Simulation summary

Task: estimate the r2SCAN result for P on Si's site near the interface of HfO2/SiO2 on Si(001) (top interface SiO₂/Si(001), no. 1, 2.1 Å on the Si side) (remark: one site in one model; includes a wider rearrangement of the stack; the same calculation in HSE06 missed its lab check).
Answer: thermodynamic transition level ε(+1/0) relative to the Si valence band maximum 0.43 eV